First-principles data

* otherwise chlorine-terminated Si(001) 2x1 surface, reaction Si2H6(g) → SiH3* + SiH3* (dissociative adsorption) at the two atoms of one dimer (bare Si and bare Si), 2.36 nm² supercell: HSE06-D3(BJ)//r2SCAN+rVV10 (remark: not checked against measurements) binding energy before reaction (negative if bound) -0.84 eV, energy of the product relative to the separated reactants -2.88 eV
* amorphous SiO2 with 4.1 F per nm², ligand transfer F* + AlCl(CH3)2 → Cl* + AlF(CH3)2, which hands Cl to a top Si atom (originally bonded to 3 O and 1 F), 1.45 nm² cell: rev-vdW-DF2//r2SCAN+rVV10 (remark: not checked against measurements; one patch of a glass that a learned potential made) initial-state adsorption energy E_ads (negative values indicate binding) -0.65 eV, ΔE (separated reactants → separated products) 0.28 eV